Simulation summary

monoclinic Cd2LuSbO6 (C2/m), lattice fixed to that of Ca2LuSbO6 by r2SCAN -> median of the optical transition energies 8.597 eV
SiH4 (C2/c), at 6 GPa by HSE06+BSE -> median of the optical transition energies 7.252 eV
monoclinic HfSe3 (P2_1/m) by r2SCAN -> median of the optical transition energies 4.476 eV
trigonal CaSn2Te3 (P-3m1) by PBEsol -> median of the optical transition energies 2.417 eV